DFT results

When N2 as a molecular interstitial in a low-density model of amorphous InGaZnO4 at 5.53 g/cm³ (molecular N2, no metal in the first coordination shell of either N, defect in the 0 state) is calculated with DFT-r2SCAN (remark: a learned potential made the glass), the bond distance R_N–N is 1.093 Å, the highest harmonic frequency from a partial Hessian of the defect atoms only is 2416 cm-1 and the ⟨q_Bader⟩ of those N atoms is -0.01 e.